Calculations on a neutral Y vacancy in YMo2Si2C (space group P4/mmm) (48-atom cell, from the pure elements) with SevenNet-0 (machine-learned potential) yield a formation enthalpy of 4.12 eV. Calculations on CaCu$_{2}$In (001) (space group Pmma) (film 21.5 angstroms in thickness) with PBEsol+D3(BJ) yield a work function Φ of 3.49 eV. Calculations on the (010) surface of LiAuP2 (space group C2/m) (11.3 Å film) with HSE06 yield a computed VBM–CBM gap of 0.00 eV. Calculations on Y5PtTe4 (space group I4/mmm) with vdW-DF-cx (remark: doubtful) yield a density of states within about 0.2 eV of the Fermi energy of 0.627 states/eV per atom.